Q: What does WC give for GeHf3O8 (C2, monoclinic) (+3.38% shear deformation between [001] and [010]) (remark: doubtful)?
A: The harmonic mean of the directional hole effective masses is 1.998 m0.

Task: estimate the PBE+U result for RbKNiO2 (C2/c, monoclinic).
Answer: enthalpy of formation -1.2 eV per atom